DFT results

Calculations on In2Sn7 (10-10) (#162) (9.8 Å thick film) with PBEsol yield a surface energy γ of 0.48 J m⁻². Calculations on rock-salt GaTe (110) (10.2 Å thick film) with PBEsol yield a surface energy γ of 0.50 J m⁻². Calculations on HgSnTe4Tl2 (100) (#121) (16.8 Å thick film) with WC (remark: doubtful: it includes the strain energy of another functional's geometry) yield a surface energy γ of 0.18 J m⁻². Calculations on the (110) surface of Sc6S5 (C2/m) (10.3 Å film) with PBEsol yield a surface energy γ of 1.28 J m⁻².